When FrNp₂O₇ [P2/m] is calculated with DFT-HSE06, the computed energy band gap is 0.49 eV.

We ran DFT-HSE06 on RbZnAuS2 [Cmme] and found that its computed energy band gap is 2.58 eV.